Simulation summary

[PBEsol on HSE06 geometries] Si, interstitial H atom, charge 0, spin 1/2, about D3d symmetry, nucleus: Si with 4 Si at 2.35 to 2.36 Å, 4.46 Å from the atom with the most spin, mean of 6 alike (remark: this charge is never the stable one; probably depends on the cell's size): net spin on the atom (in its Voronoi cell) = 0.004 electrons
[optB88-vdW//rev-vdW-DF2] surface reaction Si3H8_ads → SiH3SiH2_ads + SiH3_ads on NiSi2(111), Si termination (remark: not checked against measurements): reaction energy (each species adsorbed separately) = -0.97 eV
[r²SCAN+rVV10] gaseous bis(pentamethylcyclopentadienyl)strontium (Sr(C5Me5)2), Sr atom (bonded to 10 C), isolated molecule: bond length Sr-C = 2.76 Å
[DFT (r2SCAN)] the Σ99 (771)[1-10] symmetric tilt grain boundary in diamond-cubic C (remark: not checked against measurements; a lower structure may exist; the work of separation may be too high; may not be converged): work of separation = 7.40 J/m²